At the r2SCAN+rVV10 level, an Ag_{i} center in MgHg2Te3 (Cc) shows a total magnetic moment of the cell with one extra Ag atom relative to the pristine cell of 0.00 μ_B.
According to r2SCAN+rVV10, interstitial Ag in Mg2SnSe4 (Pnma) has a total magnetic moment of the cell with one extra Ag atom relative to the pristine cell of 0.00 μ_B.
According to r2SCAN+rVV10, an Ag_{i} center in ordered Mg0.5Cd0.5Se (P-4m2) has a total magnetic moment of the cell with one extra Ag atom relative to the pristine cell of 0.00 μ_B.